Crystal & Symmetry & System & Theory & Remark & Magnetic moment [μB per atom] \\
\hline
FeAg2 & Pnma & on the lattice of FePd2 & r²SCAN & - & 1.0 \\
Mn$_2$Au$_5$Si & Pbam, no. 55 & - & r²SCAN & - & 1.1 \\
Mg$_2$RuFeO$_6$ & R3, no. 146 & ordered R3 structure with 77% unlike-atom pairs & PBEsol & doubtful & 0.2 \\
Ru$_4$Co$_2$MnNi & Amm2, no. 38 & - & PBEsol & - & 0.2 \\